PBEsol on HSE06 geometries gives a Si vacancy (charge -1; spin moment 1 μB; 1.4 Å into the 4H-SiC from the interface at the C face (000-1) of 4H-SiC; nearest its centre are C at 0.5 Å, C at 1.7 Å and C at 1.7 Å) in a stack of 4H-SiC slab with SiO$_{2}$-covered polar surfaces (remark: atoms' shifts narrowly missed their lab check; one small model of the interface; atoms move off their sites) an initial-state C 1s binding-energy shift caused by the defect (one atom 0.5 Å from the defect's centre) of 0.42 eV, an initial-state C 1s binding-energy shift caused by the defect (mean over 3 atoms 1.7 Å from the defect's centre) of 0.30 eV, an initial-state O 1s binding-energy shift caused by the defect (one atom 2.9 Å from the defect's centre) of -1.75 eV, an initial-state Si 2p binding-energy shift caused by the defect (mean over 3 atoms 2.9 Å from the defect's centre, the lower in value of 2 sorts there) of -0.38 eV, an initial-state Si 2p binding-energy shift caused by the defect (one atom 2.9 Å from the defect's centre, the higher in value of 2 sorts there) of -0.05 eV and an initial-state Si 2p binding-energy shift caused by the defect (mean over 2 atoms 3.0 Å from the defect's centre, the lower in value of 2 sorts there) of -0.45 eV.